Simulation summary

CrMo2N3 (chromium molybdenum nitride) [P-3m1]
functional: DFT (LDA)
ΔHf: -1.07 eV per atom

CsNaF2 (cesium sodium fluoride) [R-3m]
functional: SevenNet-0+D3(BJ) (machine-learned potential)
ΔHf: -2.64 eV per atom

BaSrZr2Se6 (barium strontium zirconium selenide) [P-6m2]
functional: DFT-PBEsol
ΔHf: -1.55 eV per atom

TaVS5 [Pm]
functional: DFT-PBEsol
ΔHf: -0.55 eV per atom

WReTe4 [P-6m2]
functional: rSCAN
remark: doubtful: it includes the strain energy of another functional's geometry
ΔHf: 0.03 eV per atom

ZrW2MoN4 (zirconium tungsten molybdenum nitride) [P3m1]
functional: rSCAN
remark: doubtful: it includes the strain energy of another functional's geometry
ΔHf: -0.66 eV per atom

intermetallic Fe2Co3Pt3 [P4mm]
functional: DFT-PBE
remark: doubtful: it includes the strain energy of another functional's geometry
ΔHf: -0.09 eV per atom

Cr23B2C4 [Imm2]
functional: DFT-PBE
ΔHf: -0.10 eV per atom

MgZn2O3 (magnesium zinc oxide) [Imm2]
functional: DFT-PBE
ΔHf: -1.84 eV per atom

rhombohedral perovskite BiAlO3
functional: DFT-PBE
remark: doubtful: it includes the strain energy of another functional's geometry
ΔHf: -2.02 eV per atom

LiMn4Fe3O12 (lithium manganese iron oxide) [Im-3]
functional: PBE+U
ΔHf: -1.72 eV per atom

Dy2Co7B3 (dysprosium cobalt boride) [P6/mmm]
functional: DFT-PBE
ΔHf: -0.41 eV per atom

NbP (niobium phosphide) [P63/mmc], started as wurtzite
functional: PET-OMat-S (machine-learned potential)
ΔHf: -0.55 eV per atom

K2SbNbO6 [Fm-3m]
functional: DFT-PBE
ΔHf: -1.89 eV per atom

CaZrPd6Si4 (calcium zirconium palladium silicide) [P6/mmm]
functional: MACE-MPA-0 (machine-learned potential)
ΔHf: -0.65 eV per atom

Mg5ZnO6 (magnesium zinc oxide) [C2/m]
functional: DFT (LDA)
ΔHf: -2.64 eV per atom

CrMnB8 (chromium manganese boride) [P2/m]
functional: MS2
remark: doubtful: it includes the strain energy of another functional's geometry
ΔHf: -0.22 eV per atom

TaNbN2 (tantalum niobium nitride) [Pmm2]
functional: DFT-r2SCAN
remark: doubtful: it includes the strain energy of another functional's geometry
ΔHf: -1.37 eV per atom

InGaO3 (indium gallium oxide) [R32]
functional: WC
remark: doubtful: it includes the strain energy of another functional's geometry
ΔHf: -1.74 eV per atom

NaAsVO4 [R-3]
functional: PBE+U
ΔHf: -2.03 eV per atom

intermetallic Zr2Rh4AlPb [R-3m]
functional: rVV10
ΔHf: -0.71 eV per atom

Be2Cd3S4Te [I-4m2]
functional: DFT-PBEsol
ΔHf: -0.61 eV per atom

Cd2Si2Sb3I3 [Cm]
functional: DFT-r2SCAN
remark: doubtful: it includes the strain energy of another functional's geometry
ΔHf: -0.10 eV per atom

EuPbHfTiO6 [F-43m]
functional: MACE-MPA-0 (machine-learned potential)
ΔHf: -2.99 eV per atom